Compound  Method  d_min(adatom–Mo) at the saddle point of the lowest-energy hopping path [Å]  Transition-state height above the clean surface's topmost atom, for the lowest-barrier hop [Å]  q_Bader at the saddle point of the easiest hop [e]  abs(m_s) of the adatom from Hirshfeld partitioning, saddle point of the lowest-barrier hop [Bohr magnetons]
a single W adatom on Mo(110) under 3% of biaxial compression  r2SCAN+rVV10  2.35  1.86  -0.15  0.00